Computed values

Q: What does DFT (PBE) give for PtRuS4 (space group #65)?
A: The theoretical band gap is 0.00 eV.